Calculations on the transition state in the aqueous cleavage of the Si-H bond of SiH(SiH3)2-H (a cluster model of silicon) by H3PO4 (3 further explicit waters, etchant at 1 mol/L, direct path with no adduct; at this point: Si-O forms, Si-H breaks and 2 H transfers) with B3LYP-D4/C-PCM yield a Si–H(leaving group) distance of 1.752 Å, an imaginary frequency magnitude of 852 cm-1, a forming Si–O bond distance of 1.861 Å and a forming bond–leaving group bond angle of 178 degrees. With optB88-vdW//rev-vdW-DF2, we obtain for the reaction Al(CH3)(Cp)* → Al(CH3)* + (Cp)* on Al-terminated θ-CuAl2(001) (remark: the same calculation in rev-vdW-DF2 missed its lab check; a bond is so stretched that an adsorbate may be little more than its pieces) a reaction barrier measured from the adsorbed reactant of 0.00 eV. With r2SCAN+rVV10, we obtain for the reaction O-[C3H9Si]* + Ru(EtCp)2 → O-Ru(EtCp)* + [C3H9Si]EtCp (Ru(EtCp)2 = bis(ethylcyclopentadienyl)ruthenium) at a full inhibitor layer of (dimethylamino)trimethylsilane (bound by SiMe3(NMe2) + H* → SiC3H9* + C2H7N; 3.4 per nm²), less one molecule per cell, on amorphous InGaZnO$_4$ with 6.9 OH per 100 Å² of surface (1.16 nm² supercell) (remark: not checked against measurements; from a constrained structure, not a true saddle; one patch of a glass that a learned potential made; the slab has a lower form) an apparent barrier (transition state vs. separated reactants) of 5.26 eV and an activation barrier from the adsorbed state of 5.99 eV. Calculations on a Zn substitutional paired with a Ge substitutional (ZnSi–GeSi) in c-Si (charge 0, spin 1, about Cs symmetry, nucleus: Ge with 3 Si at 2.37 to 2.40 Å and 1 Zn at 2.50 Å, part of the defect and with the most spin) with r2SCAN on HSE06 geometries (remark: the ground state is unsure) yield a Voronoi spin population of the atom of 0.225 electrons. Calculations on bis(diethylamino)silane adsorbed on a full inhibitor layer of (dimethylamino)trimethylsilane (bound by SiMe3(NMe2) + H* → SiC3H9* + C2H7N; 0.7 per nm²) on methylated amorphous SiO$_2$ with 2.8 Si-CH$_3$/nm² and 1.4 OH/nm² (model of SiOCH) (cell footprint 1.45 nm², gas pressure set to 10 Pa) with transition-state theory on HSE06-D3(BJ)//r2SCAN+rVV10 (remark: not checked against measurements; one patch of a glass that a learned potential made; the slab may have a lower form; with estimated vibrations) yield a lg θ$_{eq}$ for molecular adsorption at 250 °C, with no reactions considered of -7.3. Calculations on a polar orthorhombic Hf$_{0.5}$Zr$_{0.5}$O$_2$(111) thin film (space group Pca2_1) with aluminum (111) top and bottom electrodes shorted together (cation-ordered monodomain film of 6 cation layers, fcc Al electrodes strained to the film lattice, sharp interfaces, P relative to cubic fluorite, layer index increasing along P) with r2SCAN+rVV10 (remark: not checked against measurements) yield a mean QTAIM charge of the cations in cation plane 1 of 2.60 e, a mean QTAIM charge of the cations in cation plane 2 of 2.67 e, a mean QTAIM charge of the cations in cation plane 3 of 2.67 e, a mean QTAIM charge of the cations in cation plane 4 of 2.67 e, a mean QTAIM charge of the cations in cation plane 5 of 2.67 e and a mean QTAIM charge of the cations in cation plane 6 of 2.47 e. With r2SCAN ΔSCF on HSE06 geometries, we obtain for an added F atom (bonded to 1 Si at 1.64 Å; 1.5 Å into the Si from the interface) at a regular Si-Si bond with added 2 F (charge 0; 1.3 Å into the Si from the interface) in a stack of nitrogen-containing SiO$_2$ on the (001) surface of silicon (remark: atoms' shifts narrowly missed their lab check; one small model of the interface) a F 1s core-electron binding energy (CEBE) from the Si VBM, anchored to one measured line of 685.49 eV. Calculations on an In dopant on a Si site (InSi) in C54 TiSi$_2$ (Fddd, no. 70) with RPBE (remark: not checked against measurements) yield an Ω$_{rel}$ of 11.8 Å3, a slope of the defect formation energy versus biaxial strain in the (001) plane (tensile positive) of -155 meV/% and a slope of defect formation energy vs. axial tensile strain, uniaxial stress in the [100] direction of -76 meV/%.